Calculated properties

one adsorbed Nb atom on the bare (110) surface of RuAl, adsorption only, no surface reaction | DFT (PBEsol) (remark: the same calculation in r2SCAN+rVV10 missed its lab check; the program warned about an electronic state) | atomic binding energy to the surface, referenced to the atom in vacuum (positive if bound) 7.25 eV
single Sn adatom on Si(100)-(2×1):H (1 H per Si dimer atom), adsorption only, no surface reaction | DFT (PBEsol) (remark: the same calculation in r2SCAN+rVV10 missed its lab check; the intact adatom is only metastable; the program warned about an electronic state) | atomic binding energy to the surface, referenced to the atom in vacuum (positive if bound) 1.61 eV
a single Co adatom on bare bixbyite In2O3(111), including any reaction with the surface | r2SCAN+rVV10 (remark: this method missed its lab check; it reacts with the surface, and a lower structure may well be missing) | atomic binding energy to the surface, referenced to the atom in vacuum (positive if bound) 3.41 eV
single Bi adatom on hydroxylated monoclinic HfO2(-111), with 2.3 terminal OH and 2.3 bridging OH per nm², adsorption only, no surface reaction | DFT (PBEsol) (remark: the same calculation in r2SCAN+rVV10 missed its lab check) | atomic binding energy to the surface, referenced to the atom in vacuum (positive if bound) 0.73 eV